r²SCAN predicts that CuNi3 in Pm-3m has a mean energy for a set of vacant lattice sites of 1.51 eV.
r²SCAN predicts that AcIr2 in Fd-3m has an atomic volume of 20.1 Å³/atom.
r2SCAN+D4 gives ThCCl in C2/m a calculated density of 7.06 g/cm³, an energy above the convex hull of competing phases of -74 meV/atom and a Fermi-level density of states of 0.37 per eV per atom.
r2SCAN+U+rVV10 gives the (1 0 0) facet of FeCu5O8 in F-43m an ionization potential of 6.27 eV.